Au (Im-3m) / TPSS / DOS within ~0.4 eV of E_F 0.282 states/eV per atom
V6MoFe (No. 200), neutral vanadium on the molybdenum site, supercell size: 32 atoms / HSE06 / DOS within ~0.4 eV of E_F 0.790 states/eV per atom